DFT results

Ta3Si5C8 (P3m1); SevenNet-l3i5 (machine-learned potential); formation energy -0.07 eV/atom
W₂Nb₂C₃ (C2/m); r²SCAN; theoretical density 11.78 g/cm3; mean nearest-neighbour (NN) spacing 2.132 Å; lattice parameter along the a axis 10.33 Å; lattice constant b 3.094 Å; unit-cell parameter c 5.293 Å; interaxial angle β in the conventional cell 100.7 deg
Ta3Nb2WC6 (P3m1); PET-OMat-S (machine-learned potential); formation energy -0.45 eV/atom
Ge₇Si (P4̄m2); WC (remark: doubtful: the gap is so narrow that the bands may be crossed or inverted); theoretical bandgap energy 0.14 eV
Hf₄MnPd₃ (P4/mmm); AM05; volume 16.9 Å³/atom
Sc4AsSe3 (I4/mmm); r2SCAN+D3(BJ)+SOC; DOS within ~0.2 eV of EF 0.475 states/eV per atom
WV₂SnS₈ (P2/m); rVV10; net magnetic moment μ 0.17 μB/atom
SrPdMnGe2 (I-4m2); MACE-MPA-0 (machine-learned potential); lowest zone-centre optic mode frequency (negative when imaginary) 74.75 1/cm
Al₂Se₃S₂ (Cm), same cell size and shape as In₂Se₃S₂; HSE06+D3(BJ); theoretical minimum direct band gap 2.272 eV
MnN₂Se₂ (P3̄m1); LDA (remark: doubtful: it includes the strain energy of another functional's geometry); formation energy -0.21 eV/atom
TiAu₄ (I4/m), uniaxial strain ∥ [100]: +0.5%; MS-B86bl; theoretical bandgap energy 0.00 eV
Ag2CuAl5 (Cmmm), -2.25% biaxial strain in the (010) plane; rev-vdW-DF2; DOS within ~0.2 eV of EF 0.335 states/eV per atom